Simulation summary

DFT (r2SCAN) run on C [Ia-3], (001) surface, 6.7 Å film, hydrogen-capped finished: film thickness t between the outermost non-hydrogen atom centers = 5.210 angstrom, minimum pair distance r_min (H atoms omitted) = 1.444 angstrom
DFT-PBEsol run on (11-20) ordered Sn0.25Si0.25Ge0.5 surface [P3m1], 8.2 Å slab, dangling bonds saturated with H finished: film thickness t between the outermost non-hydrogen atom centers = 6.298 angstrom, minimum pair distance r_min (H atoms omitted) = 2.400 angstrom
DFT-PBE run on (111) diamond-cubic Ge surface, 16.6 Å slab, dangling bonds saturated with H finished: film thickness t between the outermost non-hydrogen atom centers = 14.01 angstrom, minimum pair distance r_min (H atoms omitted) = 2.482 angstrom
DFT-PBEsol run on (110) zincblende Si0.5Ge0.5 surface, 9.8 Å slab, dangling bonds saturated with H finished: film thickness t between the outermost non-hydrogen atom centers = 7.778 angstrom, minimum pair distance r_min (H atoms omitted) = 2.382 angstrom
DFT-PBEsol run on open-framework Si (Si24), (001) slab, 6.3 Å slab, dangling bonds saturated with H finished: film thickness t between the outermost non-hydrogen atom centers = 3.933 angstrom, minimum pair distance r_min (H atoms omitted) = 2.332 angstrom
DFT (r2SCAN) run on (10-10) 4H-SiC surface, 8.0 Å slab, dangling bonds saturated with H finished: film thickness t between the outermost non-hydrogen atom centers = 7.075 angstrom, minimum pair distance r_min (H atoms omitted) = 1.872 angstrom
DFT (r2SCAN) run on (0001) ordered Si0.5Sn0.5 surface [P-6m2], 20.9 Å slab, dangling bonds saturated with H finished: film thickness t between the outermost non-hydrogen atom centers = 18.08 angstrom, minimum pair distance r_min (H atoms omitted) = 2.368 angstrom
DFT-PBE run on (10-10) ordered Sn0.25Si0.75 surface [P-3m1], 3.5 Å slab, dangling bonds saturated with H finished: film thickness t between the outermost non-hydrogen atom centers = 1.451 angstrom, minimum pair distance r_min (H atoms omitted) = 2.358 angstrom
DFT (LDA) run on GeSi3 [C2/m], (100) surface, 18.9 Å film, hydrogen-capped finished: film thickness t between the outermost non-hydrogen atom centers = 16.46 angstrom, minimum pair distance r_min (H atoms omitted) = 2.329 angstrom
DFT-PBEsol run on SnGe [P-3m1], (10-10) surface, 11.1 Å film, hydrogen-capped finished: film thickness t between the outermost non-hydrogen atom centers = 9.047 angstrom, minimum pair distance r_min (H atoms omitted) = 2.467 angstrom
DFT (r2SCAN) run on SnSi2Ge3 [Imm2], (010) surface, 6.1 Å film, hydrogen-capped finished: film thickness t between the outermost non-hydrogen atom centers = 4.221 angstrom, minimum pair distance r_min (H atoms omitted) = 2.377 angstrom
DFT-PBEsol run on (100) ordered Ge0.8Si0.2 surface [C2/m], 11.5 Å slab, dangling bonds saturated with H finished: film thickness t between the outermost non-hydrogen atom centers = 10.27 angstrom, minimum pair distance r_min (H atoms omitted) = 2.387 angstrom
DFT-PBEsol run on (110) α-Sn surface, 6.9 Å slab, dangling bonds saturated with H finished: film thickness t between the outermost non-hydrogen atom centers = 4.514 angstrom, minimum pair distance r_min (H atoms omitted) = 2.804 angstrom
DFT-PBE run on (11-20) Si3GeSn2 surface [P3m1], 6.3 Å slab, dangling bonds saturated with H finished: film thickness t between the outermost non-hydrogen atom centers = 4.376 angstrom, minimum pair distance r_min (H atoms omitted) = 2.380 angstrom
DFT-PBE run on (110) ordered Sn0.5Ge0.25Si0.25 surface [C2/m], 12.2 Å slab, dangling bonds saturated with H finished: film thickness t between the outermost non-hydrogen atom centers = 10.77 angstrom, minimum pair distance r_min (H atoms omitted) = 2.391 angstrom
DFT-PBEsol run on (010) SnSi5 surface [Imm2], 17.8 Å slab, dangling bonds saturated with H finished: film thickness t between the outermost non-hydrogen atom centers = 16.06 angstrom, minimum pair distance r_min (H atoms omitted) = 2.343 angstrom